hexagonal tantalum nitride (TaN) in P-6m2, no. 187, WC-type, [2-1-10] tension under a constant hydrostatic pressure of 8 GPa, other stress components relaxed, stress and strain relative to the hydrostatic state by DFT (r2SCAN) → distance between the Ta-N neighbours that the load stretches most (at 12.5% tensile strain) 2.303 Å, distance between the Ta-N neighbours that the load stretches most (at 15% tensile strain) 2.322 Å, distance between the Ta-N neighbours that the load stretches most (at 17.5% tensile strain) 2.342 Å, distance between the Ta-N neighbours that the load stretches most (at 20% tensile strain) 2.362 Å, distance between the Ta-N neighbours that the load stretches most (at 22.5% tensile strain) 2.378 Å, distance between the Ta-N neighbours that the load stretches most (at 25% tensile strain) 2.393 Å